Calculated properties

r²SCAN+rVV10 gives the NiRb2Te2 (2 1 1) surface (C2/m, monoclinic) (spin-unpolarized) a surface energy per unit area of 0.4 J/m2.
r2SCAN predicts that the (221) surface of MgMo2Si2 (P4/mbm) has a surface energy per unit area of 2.2 J/m2.
r2SCAN predicts that the AlFe6Ge (21-30) surface (P-6m2, hexagonal) has a surface energy per unit area of 1.9 J/m2.
r²SCAN+rVV10 predicts that the FeB-type LaSi (0 1 0) surface has a surface energy per unit area of 1.0 J/m2.
r2SCAN gives the V2MgO4 (1 1 0) surface (I41/amd, tetragonal) a surface energy per unit area of 1.5 J/m2.
r2SCAN predicts that the PbSiO4 (1 1 2) surface (I41/amd, tetragonal) has a surface energy per unit area of 0.9 J/m2.
r2SCAN predicts that the (115) surface of Nb4Al (Fmmm) has a surface energy per unit area of 2.1 J/m2.
r2SCAN predicts that the Ta4SrO11 (11-22) surface (P6322, hexagonal) has a surface energy per unit area of 1.3 J/m2.
r2SCAN gives the HfGaLaCaO6 (0 1 0) surface (Pc, monoclinic) a surface energy per unit area of 1.3 J/m2.
vdW-DF3-opt2 predicts that the Ta2In3S4 (0001) surface (R-3m, rhombohedral) has a surface energy per unit area of 0.3 J/m2.
r2SCAN gives the orthorhombic CeBaO3 (0 1 0) surface (Pnma, orthorhombic) a surface energy per unit area of 0.8 J/m2.
r2SCAN gives the GeMo2O6 (1 1 0) surface (P42/mnm, tetragonal) a surface energy per unit area of 1.3 J/m2.
r2SCAN gives the Nb2GaLi7O10 (0 1 -1) surface (P-1, triclinic) a surface energy per unit area of 0.8 J/m2.
r2SCAN gives the Rh2ZrMg (11-21) surface (P63/mmc, hexagonal) a surface energy per unit area of 1.7 J/m2.
r2SCAN gives the Au3CuY3CaSi4 (0 2 1) surface (Cmcm, orthorhombic) a surface energy per unit area of 1.1 J/m2.
r²SCAN+rVV10 gives the Hg2Ag2Zr15Sb (0 0 1) surface (P42/m, tetragonal) a surface energy per unit area of 2.0 J/m2.